Simulation summary

r2SCAN run on Zr5Ga in No. 189 finished: CIELAB lightness = 82, CIELAB a* (+ red, − green) = 0.00, b* = 4, metric chroma C*ab = 4